Calculations on an O atom (bonded to 2 In and 2 Ga; 3.98 Å from the defect) at an O vacancy holding one H (charge -1; as H on metal; the missing O was bonded to 3 In and 1 Ga; nearest metals Ga at 1.6 Å, In at 1.7 Å, In at 2.3 Å, In at 2.5 Å and Ga at 3.7 Å) in a-InGaZnO (In:Ga:Zn = 3:2:1) with r²SCAN (remark: such values missed their lab check; a learned potential made the glass; it may ionize in a larger cell; metals trap two of the electrons, and in HSE06 such forms are almost never as stable as charge +1) yield a quadrupole coupling C_Q of ¹⁷O of 2.72 MHz and a field-gradient asymmetry η of 0.53.
With LAK on r²SCAN geometries, we obtain for a Ga atom (bonded to 4 O; 3.70 Å from the defect) at an O vacancy holding one H (charge -1; as H on metal; the missing O was bonded to 2 In and 1 Zn; nearest metals Zn at 1.7 Å, In at 1.7 Å, In at 2.3 Å, Zn at 3.2 Å and In at 3.3 Å) in low-density a-InGaZnO4 (ρ = 5.53 g/cm³) (remark: such values missed their lab check; a learned potential made the glass; metals trap two of the electrons, and in HSE06 such forms are almost never as stable as charge +1) a quadrupole coupling C_Q of ⁷¹Ga of -17.6 MHz.
With HSE06 on r²SCAN geometries, we obtain for the I2 stacking fault on (0001) in a random wurtzite Ga0.917Sc0.083N alloy (without segregation) (remark: the same calculation in r2SCAN missed its lab check) a fault energy of 110 mJ/m².
Calculations on pyrrole adsorbed on amorphous Al2O3 with 7.2 OH per nm² (1.11 nm² cell) with transition-state theory on HSE06-D3(BJ)//r²SCAN+rVV10 (remark: not checked against measurements; includes a surface proton's move; one patch of a glass that a learned potential made; the slab has a lower form) yield a Arrhenius activation energy of molecular desorption (250 °C) of 0.96 eV, a log10 of the rate constant of molecular desorption in s⁻¹ (150 °C) of 5.1, a log10 of the rate constant of molecular desorption in s⁻¹ (250 °C) of 7.3, a log10 of the rate constant of molecular desorption in s⁻¹ (350 °C) of 8.8 and a log10 of the rate constant of molecular desorption in s⁻¹ (450 °C) of 9.8.
Calculations on the SiClBr2 + H⁻ channel of DEA to gaseous SiHClBr2 with PBE0-D3(BJ)//ωB97X-D3(BJ) (remark: not checked against measurements) yield a thermochemical threshold energy at 0 K of 2.99 eV.
Calculations on an O vacancy (charge +1; the missing O was bonded to 1 Ga and 2 Zn; nearest metals Ga at 1.7 Å, Zn at 1.9 Å, Zn at 2.3 Å, Zn at 3.3 Å and Zn at 3.6 Å) in amorphous gallium zinc oxide with an atomic Ga:Zn ratio of 1:5 with HSE (remark: not checked against measurements; a learned potential made the glass; the structure isn't a minimum in HSE06) yield an energy relative to the mean of the two neighbouring charge states (positive if this form is never stable) of 0.60 eV.
Calculations on RuSi(110) (CsCl prototype, Ru/Si termination) with Ti on one Si site 2.1 Å deep with rev-vdW-DF2 yield a height of Ti above the clean surface's top atoms of -2.07 Å, a displacement of Ti from the lattice site of 0.03 Å, a distance from Ti to the nearest Ru of 2.49 Å, a distance from Ti to the nearest Si of 2.88 Å, a Bader charge of Ti of 1.33 e and a largest displacement of a host atom of 0.09 Å.
Calculations on the Be–W pair (neutral atoms, isolated) (lowest electronic state found, relative to the separate atoms) with scalar-relativistic PBE0 (remark: not checked against measurements) yield an interaction energy (0.15 Å apart) of 8736.9 eV, an interaction energy (0.2 Å apart) of 4814.7 eV, an interaction energy (0.25 Å apart) of 2922.0 eV, an interaction energy (0.3 Å apart) of 1906.4 eV, an interaction energy (0.35 Å apart) of 1299.6 eV and an interaction energy (0.4 Å apart) of 909.0 eV.
Calculations on an O atom (bonded to 1 Si at 1.60 Å and 2 Hf at 2.09 to 2.23 Å; 0.1 Å into the amorphous HfO2 from the SiO2/HfO2 interface nearest the channel's lower face) in a stack of HfO2/SiO2 gate stack on Si0.75Ge0.25(001) biaxially strained to Si with HSE (remark: one small model of the interface; the alloy is an ordered stand-in) yield an intrinsic-atomic-orbital (IAO) charge of O (ground state) of -0.86 e.
With r²SCAN-D4//PBE0-D3(BJ), we obtain for the gas-phase reaction SiH3(CH2SiMe3) → SiH2 + SiMe4 a reaction enthalpy at 298 K of 251.2 kJ/mol.
With transition-state theory on HSE06-D3(BJ)//r²SCAN+rVV10, we obtain for the reaction Ru(chd)(CO)2* + H2 → RuH(CO)2(chd·H)* on amorphous SiO2 with 4.1 OH per nm², carrying the product of Ru(chd)(CO)3 → Ru(chd)(CO)2* + CO (1.45 nm² cell, gas at 10 Pa) (remark: not checked against measurements; one patch of a glass that a learned potential made; the precursor's own reaction is doubtful; the slab has a lower form; with estimated vibrations) a log10 of the rate constant of the reaction from the adsorbed state in s⁻¹ (250 °C) of -3.4.
Calculations on C on O's site next to F on O's site in monoclinic ZrO2 (P21/c) (in its lowest form at each charge) with DD-r²SCAN (remark: not checked against measurements) yield a lowest principal value of the elastic dipole (positive if it expands the crystal) (charge -1, Fermi level at the valence band top) of 6.1 eV, a middle principal value of the elastic dipole (positive if it expands the crystal) (charge -1, Fermi level at the valence band top) of 7.4 eV and a highest principal value of the elastic dipole (positive if it expands the crystal) (charge -1, Fermi level at the valence band top) of 13.9 eV.
Calculations on a free-standing (110) film of 6 cation layers cut from tetragonal (P42/nmc) HfO2 (indexed on a 3.6 × 3.6 × 5.2 Å cell, at +3% biaxial strain, bare, held to its symmetry) with r²SCAN+rVV10 (remark: not checked against measurements; keeps its phase only while its symmetry is held) yield a spacing between cation layers 1 and 2 (counted from the surface, mean of both faces) of 2.542 Å, a spacing between cation layers 2 and 3 (counted from the surface, mean of both faces) of 2.518 Å and a spacing between cation layers 3 and 4 (counted from the surface, mean of both faces) of 2.505 Å.
Calculations on the CrO2Br⁺ + Br + 2e⁻ channel in electron ionization of gaseous CrO2Br2 with PBE0-D3(BJ)//ωB97X-D3(BJ) (remark: not checked against measurements; a ground state's spin is unsure) yield a thermochemical threshold energy at 0 K of 12.86 eV.
With PBE0-D3(BJ)//ωB97X-D3(BJ), we obtain for the gas-phase dissociative electron attachment e⁻ + GeCl3(OH) → GeCl3⁻ + OH (remark: not checked against measurements) a thermochemical threshold energy at 0 K of 0.23 eV.
Calculations on the etch step F2(g) → F (on a further Si) + F (on its neighbour Ge and a further Si), with the surface's Ge-Si parted (the first reaction of F2 near the Si-Ge back bond of (*Ge)2SiF2; once the site has reacted with 1 F2; Ge in place of two of the site's Si neighbours) on Si(100)-(2×1), with one F on each dimer atom (1.18 nm² cell) with rev-vdW-DF2//r²SCAN+rVV10 (remark: r2SCAN+rVV10 missed its lab check on barriers; another bond may react more easily; the saddle may be that of another motion) yield an activation barrier (from the adsorbed state) of 0.03 eV, a transition-state energy (relative to the separated reactants) of -0.07 eV, a reverse barrier of 5.40 eV and an overall barrier (largest rise from any state to a later one) of 0.03 eV.
With scalar-relativistic MP2, we obtain for the Na–Pd pair (neutral atoms, isolated) (lowest electronic state found, relative to the separate atoms) (remark: not checked against measurements) an interaction energy (2 Å apart) of 0.230 eV and an interaction energy (2.2 Å apart) of -0.530 eV.
Calculations on gaseous ScFCl2 with PBE0-D3(BJ) yield a Sc-F distance (centre to ligand) of 1.814 Å, a Sc-Cl distance (centre to ligand) of 2.283 Å, an intrinsic atomic orbital charge on the central Sc of 1.45 e and a Bader charge on the central Sc of 2.08 e.
With HSE, we obtain for ZnO:Se (wurtzite, 8.33% of anion sites substituted) (stress-free, Zn48O44Se4 cell) (remark: not checked against measurements) a longitudinal sound speed along c at open circuit of 6.28 km/s.
With LAK on r²SCAN geometries, we obtain for a Ga atom (bonded to 5 O; 2.50 Å from the defect) at interstitial H (charge +1; as a hydroxyl; nearest metals Zn at 2.4 Å, Ga at 2.5 Å, Zn at 2.7 Å, Zn at 2.7 Å and Zn at 2.7 Å) in a-InGaZnO (In:Ga:Zn = 1:1:4) (remark: such values missed their lab check; a learned potential made the glass; includes a lasting rearrangement of the glass) a quadrupole coupling C_Q of ⁷¹Ga of 14.8 MHz.
With HSE06 on r²SCAN+rVV10 geometries, we obtain for tetragonal P42/nmc ZrO2 with Fe substituting 18.8% of the cation sites and charge-compensating vacancies on 4.69% of the O sites (stress-free, one quasi-random Zr26Fe6O61 cell) (remark: not checked against measurements; the tetragonal cell is distorted, and is tetragonal only on average; an electronic state is unsure) a highest filled level relative to the polar Pca21 phase's (aligned at the anions) of -0.08 eV and a lowest empty level relative to the polar Pca21 phase's (aligned at the anions) of 0.02 eV.
Calculations on neutral loss of NH2 on electron ionization of gaseous SiF(NH2)3 (products: SiF(NH2)2⁺ + NH2 + 2 e⁻) with ωB97M-V//ωB97X-D3(BJ) (remark: not checked against measurements) yield a thermochemical threshold energy at 0 K of 11.18 eV.
With HISS, we obtain for near-interface oxygen vacancy in a-Al2O3/a-InGa3Zn2O8 (1.6 Å into the amorphous InGa3Zn2O8 from interface 2, at a site bonded to 1 Ga + 2 Zn) (remark: one site in one model; one charge is only metastable; the glass itself may hold the carrier; includes a wider rearrangement of the stack; a lower structure may be missing; the same calculation in HSE06 missed its lab check) a transition level above valence band of amorphous InGa3Zn2O8 (+2/0) of 4.34 eV.
With r²SCAN+rVV10 on r²SCAN geometries, we obtain for (111) cleavage with Mo replacing Cu atoms at the fracture plane in Cu (copper) (No. 225) (4.52 Mo per nm² or 1 per 4 primitive cells of the plane, neutral cell, cut between atomic planes 2.06 Å apart) (remark: not checked against measurements) a relaxed work of separation (both faces together) of 3.74 J/m².
With PBE0-D3(BJ)//ωB97X-D3(BJ), we obtain for the gas-phase reaction MoO2Br2 + cyclo[NHSiH2NHSiH2] → MoO2(NHSiH2NHSiH2Br)Br (second reactant: a molecular model of a silazane ring of two Si; surface modeled: silicon nitride) (remark: not checked against measurements; the new group bends back onto the metal, which a surface may not allow; a structure keeps a stray imaginary mode) a reaction enthalpy at 298 K of -103.0 kJ/mol.
Calculations on the decomposition step of surface-bound cyclic CCHCHCHCH to cyclic CCCHCHCH plus adsorbed H on Al/Sc-terminated Al3Sc(111) with RPBE//rev-vdW-DF2 (remark: not checked against measurements) yield a reaction energy (each species adsorbed separately) of 0.02 eV.
Calculations on the gas-phase dissociative electron attachment e⁻ + Cu(acac)(CNMe) → Cu(acac) + CNMe⁻ (as loosely held pieces) (CNMe: methyl isocyanide, acac: acetylacetonato) with r²SCAN-D4//ωB97X-D3(BJ) (remark: not checked against measurements) yield a thermochemical threshold energy at 0 K of 2.30 eV.
Calculations on the reaction Sn-O + HF → Sn-F + H-O of one molecule with one Sn-O bond in SnO2 (amorphous) (at one 1.97 Å bond picked for a low product, with the attacked Sn bonded to 5 O, and the leaving O to 2 Sn at an angle of 142° to the bond) with r²SCAN+rVV10 (remark: a learned potential made the glass; other bonds change too; the molecule splits at another bond first; the attacked bond doesn't fully break) yield a zero-point correction to the reaction energy (from the free gas and the empty glass) of 0.11 eV.
Calculations on the gas-phase reaction Al(C2H5)Br2 → Al(CH2)Br2 + CH3 with CCSD(T)//PBE0-D3(BJ) (remark: not checked against measurements) yield a reaction enthalpy at 298 K of 344.3 kJ/mol.
Calculations on an O atom (bonded to 1 In and 3 Zn; 3.62 Å from the defect) at an O vacancy holding two H (charge +2; as one H on metal and a hydroxyl; the missing O was bonded to 1 In and 3 Zn; nearest metals Zn at 1.9 Å, Zn at 1.9 Å, In at 2.4 Å, Zn at 2.5 Å and Zn at 3.0 Å) in amorphous indium zinc oxide with an atomic In:Zn ratio of 1:3 with HSE06 on r²SCAN geometries (remark: such values missed their lab check; a learned potential made the glass) yield a quadrupole coupling C_Q of ¹⁷O of -1.08 MHz.
With r²SCAN-D4//ωB97X-D3(BJ), we obtain for the gas-phase dissociative ionization e⁻ + ReO2(OH) → ReO(OH) + O⁺ + 2 e⁻ (remark: not checked against measurements) a thermochemical threshold energy at 0 K of 20.89 eV.
Calculations on the step NH3* + O* → NH2* + OH* on Ru(10-15) with a preadsorbed O coverage of 8.9 nm⁻² (1.35 nm² cell) with r²SCAN+rVV10//rev-vdW-DF2 (remark: the same calculation in rev-vdW-DF2 missed its lab check on clean surfaces' barriers; the layer rearranges into a higher form than its reference, and a lower one may exist; the search may have missed a lower arrangement of the layer) yield an activation barrier from the separately adsorbed reactants of 1.21 eV, a reverse activation barrier from the separately adsorbed products of 1.04 eV and an energy of the transition state less that on the clean surface, both relative to the gas of 1.30 eV.